DFT results

1. amorphous In-Ga oxide (In:Ga = 1:2), O atom (bonded to 1 In and 3 Ga; 3.43 Å from the defect) at an O vacancy (charge +2; the missing O was bonded to 1 In and 2 Ga; nearest metals Ga at 2.0 Å, Ga at 2.3 Å, In at 2.5 Å, Ga at 2.9 Å and Ga at 3.1 Å): r2SCAN (remark: not checked against measurements; a learned potential made the glass; without the cell's charged background, about 0.2 eV higher per unit of positive charge; with the core hole its sign may differ) initial-state O 1s binding energy relative to the average for oxygen in the defect-free film 0.37 eV, initial-state ΔBE(O 1s) vs. the same atom without the defect 0.20 eV
2. Al3Ni2 in P-3m1, vacancy-mediated migration of Pt, on Ni's site, paired with a vacancy of Ni, rich limits set by the pure elements or spontaneous vacancies, ignoring other compounds: RPBE on r²SCAN geometries (remark: the same calculation in r2SCAN missed its lab check; diffusion in real samples may be far faster) Ni-rich activation energy for diffusion via equilibrium vacancies 4.30 eV, Al-rich activation energy for diffusion via equilibrium vacancies 2.82 eV